Q: What does DD-RSH-CAM with spin-orbit coupling give for MgIn<sub>2</sub>Te<sub>4</sub> [#82]?
A: The theoretical excess of the least direct gap over the band gap by DD-RSH-CAM is 0.00 eV.

Q: What does DD-RSH-CAM with spin-orbit coupling give for Cs<sub>2</sub>Pb<sub>2</sub>ClF<sub>5</sub> [#44]?
A: The theoretical excess of the least direct gap over the band gap by DD-RSH-CAM is 0.03 eV.

Q: What does DD-RSH-CAM with spin-orbit coupling give for HgTaO<sub>3</sub> [#162]?
A: The theoretical excess of the least direct gap over the band gap by DD-RSH-CAM is 0.13 eV.

Task: estimate the DD-RSH-CAM with spin-orbit coupling result for KSnGeH [P3m1].
Answer: theoretical excess of the least direct gap over the band gap by DD-RSH-CAM 0.00 eV